First-principles data

When a neutral Ca vacancy defect in tetragonal Ca<sub>2</sub>Ge<sub>3</sub>Ir<sub>4</sub>Zn (space group #115) (30 atoms per supercell) is calculated with DFT-PBEsol, the density of states within about 0.4 eV of the Fermi energy is 0.360 states/eV per atom.
We ran DFT-PBEsol on Mg4Se3S (space group R3m) and found that its theoretical electronic band gap is 2.6 eV.